{"formula": "gaseous ZrCl(NMe2)3", "xc": "PBE0-D3(BJ)", "d(Zr-Cl), centre to ligand [angstrom]": 2.417, "d(Zr-N), centre to ligand [angstrom]": 2.021, "intrinsic atomic orbital charge on the central Zr [e]": 1.32, "Bader charge of the central Zr atom [e]": 2.36}
{"formula": "gaseous ZrCl3(OSiMe3)", "xc": "PBE0-D3(BJ)", "d(Zr-Cl), centre to ligand [angstrom]": 2.342, "d(Zr-O), centre to ligand [angstrom]": 1.872, "intrinsic atomic orbital charge on the central Zr [e]": 1.38, "Bader charge of the central Zr atom [e]": 2.46}
{"formula": "gaseous ZrCl(OMe)⁻", "case": "doublet, anion of: chloro(methoxo)zirconium", "xc": "ωB97X-D3(BJ)", "distance between the zirconium and chlorine atoms [angstrom]": 2.455, "distance between the zirconium and oxygen atoms [angstrom]": 1.949, "angle Cl-Zr-O [deg]": 179}
{"formula": "gaseous ZrCl2", "xc": "PBE0-D3(BJ)", "remark": "a ground state's spin is unsure", "d(Zr-Cl), centre to ligand [angstrom]": 2.345, "intrinsic atomic orbital charge on the central Zr [e]": 0.81, "Bader charge of the central Zr atom [e]": 1.37}
{"formula": "gaseous ZrCl(OH)⁻", "case": "doublet, anion of: chloro(hydroxo)zirconium", "xc": "ωB97X-D3(BJ)", "distance between the zirconium and chlorine atoms [angstrom]": 2.453, "distance between the zirconium and oxygen atoms [angstrom]": 1.960, "angle Cl-Zr-O [deg]": 179}
{"formula": "intermediate in the gas-phase ligand-exchange reaction ZrCl4 + AlI3 → ZrCl3I + AlClI2", "case": "singlet, with both the old and the new bonds", "xc": "ωB97X-D3(BJ)", "r_Zr–Cl (bond cleaved in the reaction) [angstrom]": 2.62, "Zr-Cl Mayer bond order (bond broken by the reaction)": 0.52, "r_Al–I (bond cleaved in the reaction) [angstrom]": 2.60, "Al-I Mayer bond order (bond broken by the reaction)": 0.67, "separation of the zirconium and iodine atoms between which the reaction forms a bond [angstrom]": 2.84, "bond order (Mayer) of the Zr–I bond formed on going from reactants to products": 0.73}
{"formula": "abstraction TS for ZrCl4(g) + SiCl3(g) → ZrCl3(g) + SiCl4(g)", "case": "doublet path", "xc": "ωB97X-D3(BJ)", "breaking zirconium–chlorine bond distance [angstrom]": 2.49, "MBO(Zr–Cl) for the breaking bond": 0.67, "bond-forming Si···Cl distance [angstrom]": 2.47, "Mayer bond order of the incipient Si···Cl bond": 0.52}
{"formula": "gaseous ZrCl3", "xc": "PBE0-D3(BJ)", "d(Zr-Cl), centre to ligand [angstrom]": 2.327, "intrinsic atomic orbital charge on the central Zr [e]": 1.07, "Bader charge of the central Zr atom [e]": 1.92}